Calculated properties

Mg₂YSbO₆ in R3̄ (on the lattice of Mg2BiSbO6) was studied in r2SCAN+D3(BJ), where its lowest Γ-point phonon frequency excluding acoustic modes (imaginary reported as negative) equals 149.8 cm^-1, its relative permittivity ε_r (electronic contribution, averaged over directions) equals 3.343, its long-wavelength index of refraction (isotropic average) equals 1.829 and its linear birefringence (e-ray index minus o-ray index) equals 0.017.

Experiment gives ZnGeP2 (I-42d) a static permittivity of 11.48 (chalcopyrite). Within r2SCAN+D3(BJ), chalcopyrite zinc germanium phosphide is found to have a static dielectric constant κ of 12.0.

KAlO2 in I-42d was studied in r2SCAN meta-GGA, where its static dielectric constant κ equals 8.0.

CsRbGeF₄Br₂ in I4̄m2 was studied in HSE06 hybrid DFT, where its V/N equals 27.9 Å³ per atom.

Within optB88-vdW, B19 TiNi in Pmma is found to have a N(E) within ~0.4 eV of E_F of 1.155 states/eV per atom.

Within r2SCAN meta-GGA, MgRh₂Al in Fm3̄m is found to have a V/N of 13.8 Å³ per atom.

Within r2SCAN meta-GGA, Co₂PtNiAlSi in I2₁2₁2₁ (-1.5% biaxial strain in the (100) plane) is found to have a V/N of 13.1 Å³ per atom.

Within PET-OMat-S (machine-learned potential), Mo₃Cu in Pm3̄n (remark: without LO-TO splitting) is found to have a highest Γ-point phonon frequency of 260 cm^-1.

In5Sb3Te3 in Pmm2 was studied in DFT-LDA, where its theoretical VBM–CBM gap equals 0.00 eV.

Ti₂Ge₅C₇ in R3m (-2.4% biaxial strain in the (0001) plane) was studied in r2SCAN+D3(BJ)-ATM, where its total energy per atom referenced to zero strain equals 20.14 meV atom⁻¹ and its average in-plane stress (σ_xx + σ_yy)/2 (tensile > 0) equals -11.49 GPa.

Within GAM, monoclinic nickel diphosphide (+3% biaxial strain in the (010) plane, other dimensions held) (remark: without LO-TO splitting) is found to have a highest Γ-point phonon frequency of 450 cm^-1.

Ba₂SeH₂ in I4/mmm (+1% biaxial strain in the (100) plane) was studied in HISS, where its theoretical minimum vertical band gap equals 3.207 eV, its total energy per atom referenced to zero strain equals 1.322 meV atom⁻¹ and its average in-plane stress (σ_xx + σ_yy)/2 (tensile > 0) equals 0.869 GPa.

CdNiC2O6 in R-3 (+2% biaxial strain in the (0001) plane) was studied in HSE06 hybrid DFT, where its lowest Γ-point phonon frequency excluding acoustic modes (imaginary reported as negative) equals 135.3 cm^-1.

Within DFT (PBEsol), Rb₃TeF in Pm3̄m (+3% biaxial strain in the (001) plane) is found to have a lowest Γ-point phonon frequency excluding acoustic modes (imaginary reported as negative) of 39.58 cm^-1.

Experiment gives SrO (Fm-3m) a band gap of 5.8 eV. Within HSEsol, strontium oxide (SrO) in P6₃/mmc is found to have a theoretical VBM–CBM gap of 4.36 eV.

Within TPSSh, HfPb₂GeO₈ in Cmm2 (on the lattice of HfSn2GeO8) is found to have a theoretical VBM–CBM gap of 1.98 eV.

K2Ca2BiAs in P4mm was studied in DD-r2SCANH, where its theoretical minimum vertical band gap equals 2.237 eV.

BaRhPO₆ in P312 was studied in HSE06 hybrid DFT (remark: without LO-TO splitting), where its highest Γ-point phonon frequency equals 775 cm^-1.

Cd₂Be₂S₃Se in Amm2 (at 7.5 GPa) was studied in r2SCAN meta-GGA (remark: without LO-TO splitting), where its highest Γ-point phonon frequency equals 587 cm^-1.

Within r2SCAN+rVV10, B₂NAs in P4̄m2 (-0.8% uniaxial strain along [001]) (remark: doubtful: the gap is so narrow that the bands may be crossed or inverted) is found to have a theoretical minimum vertical band gap of 0.094 eV.

Within PET-OMat-S (machine-learned potential), Cd3ZnSe2Te2 in R3m is found to have an elastic tensor component C44 of 13.39 GPa, a ν (Hill average) of 0.331, a polycrystalline longitudinal sound velocity of 3.362 km s⁻¹, an aggregate shear-wave velocity V_S of 1.692 km s⁻¹ and a Debye characteristic temperature from elastic data of 179.1 K.

Within DFT-LDA, V₄C₂SSe in P6̄m2 is found to have a V/N of 11.2 Å³ per atom.

Within DFT (PBEsol), MgCdSeS in Pmm2 (remark: without LO-TO splitting) is found to have a highest Γ-point phonon frequency of 270 cm^-1.

PtHg5 in Cmmm was studied in HSE06 hybrid DFT (remark: doubtful: it relaxed to a cell whose proportions differ from the given one's by over 8%), where its V/N equals 20.9 Å³ per atom.